| Formula | Space group | System | Functional | Remark | Classical capture barrier from the configuration-coordinate curves (hole capture at charge +1) [eV] | Marcus capture barrier (hole capture at charge +1) [eV] |
|---|---|---|---|---|---|---|
| monoclinic HfO2 | P21/c | In on Hf's site next to a vacancy of O, on the O site with 3 Hf neighbours at a mean 2.08 Å, net spin 1 μB at charge +2 and 0 μB at charge +1 | HSE06 | the host also self-traps holes; from an extrapolated curve; such barriers missed their lab check, and real ones can be far lower | 0.19 | 0.21 |